Simulation summary

Q: What does PBEsol give for the band of the O-H stretch of hydrogen-bonded OH bonded to Si (one mode per cell) at the reacting site after the step O-H* + Ru(EtCp)(dmpd) → O-Ru(EtCp)* + Hdmpd (dmpd = 2,4-dimethylpentadienyl) on α-cristobalite SiO2(101) with 4.9 single silanols per nm² (1.6 nm² cell) (remark: not checked against measurements; the product may have lower forms)?
A: The IR intensity per cell with the field normal to the surface is 32 km/mol.

Q: What does PBEsol give for the band of the rock of GeH3 bonded to Si (mixed with the motion of the slab's own bonds; 2 modes per cell) at the reacting site after the step GeH4(g) → GeH3* + H* (at two bonded surface atoms (bare Si and bare Si)) on H/Si(110) (H-capped everywhere but the reacting site) (cell covering 1.3 square nanometres) (remark: not checked against measurements; the product may have lower forms)?
A: The IR intensity per cell with the field normal to the surface is 1.2 km/mol.

Task: estimate the PBEsol result for the band of the N-H stretch of weakly hydrogen-bonded NH bonded to two Si (2 modes per cell) at the reacting site before the step N-H* + Si(nPr)Cl3 → N-Si(nPr)Cl2* + HCl on β-Si3N4(0001) (NH2: 6.0 nm⁻², NH: 6.0 nm⁻²) (cell covering 1.5 square nanometres) (remark: not checked against measurements).
Answer: IR intensity per cell with the field normal to the surface 37 km/mol

Q: What does r²SCAN+rVV10 give for the band of the bend of OH bonded to two Hf (the 2nd highest in wavenumber of 5 such; one mode per cell) at the reacting site after the step O-H* + HfCl4 → O-HfCl3* + HCl on hydroxylated monoclinic HfO2(001), with 7.6 bridging OH per nm² (1.1 nm² cell) (remark: not checked against measurements; the product may have lower forms)?
A: The IR intensity per cell with the field normal to the surface is 0.9 km/mol.